Computed values

RPBE gives cubic ZrN (#225) (tensile axis ∥ [221], all other σij = 0) (remark: the same calculation in r2SCAN missed its lab check) an ideal tensile strength σ_ideal at the first Cauchy stress maximum of 43.6 GPa.